Calculated properties

- cubic perovskite cesium calcium tribromide in Pm3̄m, #221: r2SCAN+rVV10 shifted to the HSE06 gap n(0) 1.74, electronic dielectric constant 3.02, n(589 nm) 1.77, Vd 35, E_onset (direct absorption, α = 1/μm) 5.99 eV, calculated absorption onset energy minus bandgap 0.27 eV
- monoclinic Cs₄AgI₂Cl in P2/m, #10: r2SCAN+rVV10 shifted to the HSE06 gap n(0) 1.83, electronic dielectric constant 3.34, n(589 nm) 1.98, birefringence Δn at long wavelengths 0.011, Δn at 589 nm 0.061, E_onset (direct absorption, α = 1/μm) 2.67 eV